S₂Sc₃Te₂ [P-1], P at the S position, site fraction 1/10
functional: r2SCAN
a: 3.813 Å
length of lattice vector b: 6.632 Å
lattice constant c: 6.993 Å
avg. dopant–NN distance (5 neighbors): 2.610 Å
lattice volume change on a per-atom basis: 0.503 %

Co₃VZr₂ [P6₃/mmc], (10-10) facet, d_slab = 13.0 Å
functional: HSE06
calculated energy band gap: 0.0 eV

Ag₃Mg₂Sc₂Zn [P-4m2], neutral Ag-on-Sc antisite, 32 atoms/cell
functional: PBEsol
D(E) averaged from about 0.4 eV below to about 0.4 eV above EF: 0.542 states/eV per atom

Mo₃Si₃Ti₂ [C2/c], Hf at the Ti position, site fraction 1/8
functional: r2SCAN
energy of substitution: 0.3 eV

Hf₃Se₈Sn [P2/m], atomically thin sheet, layer count 1
functional: SCAN+rVV10
ionization energy: 6.0 eV

CrHfMo₂N₄ [Pm], neutral N vacancy defect (site 4 of 8), vs. pure elements, 32 atoms/cell
functional: MACE-MPA-0 (machine-learned potential)
formation enthalpy: 1.1 eV

Al₂In₅Sb₇ [Cm], Ga at the In position (site 1 of 5), site fraction 1/15
functional: PBEsol
calculated energy gap between occupied and unoccupied states: 0.022 eV

B8 barium oxide
functional: HISS
calculated energy band gap: 4.4 eV
experimental value: BaO (NaCl structure, Fm-3m): band gap 3.98 eV (2 K, direct, at X)

AlMoV₂ [P4₂/mmc]
functional: rVV10
D(E) averaged from about 0.4 eV below to about 0.4 eV above EF: 1.222 states/eV per atom

AlGa₃N₂P₂ [Cm]
functional: TM
calculated energy band gap: 0.0 eV

HgSe₂Te₂Zn₃ [P3m1], Bi at the Se position (next to 4 Zn), site fraction 1/8
functional: PBEsol
remark: doubtful
total magnetic moment per cell: 0.455 μB
max. atomic spin moment ms: 0.056 μB

Ga₂Se₂Te [I4₁md], Ge at the Ga position, site fraction 1/16
functional: LDA
remark: doubtful
total magnetic moment per cell: 0.499 μB
max. atomic spin moment ms: 0.157 μB

Ga₂RhSc₄Zn [R-3m], neutral Ga-on-Rh antisite, vs. pure elements, 32 atoms/cell
functional: AM05
remark: doubtful: it includes the strain energy of another functional's geometry
formation enthalpy: 0.4 eV

C₂HfN₃Ti₄ [I4mm]
functional: SevenNet-l3i5 (machine-learned potential)
remark: without LO-TO splitting
top zone-centre optical mode: 693 1/cm

B₂FeNb₂ [P4/mbm]
functional: PBEsol+DMFT
long-time d-shell moment in the paramagnet (maximum over sites): 1.485 μB
maximum instantaneous local moment of a d shell: 2.124 μB

HfNZr₂ [R-3m], (11-20) facet, d_slab = 8.0 Å
functional: r2SCAN
γ_surf: 2.1 J/m^2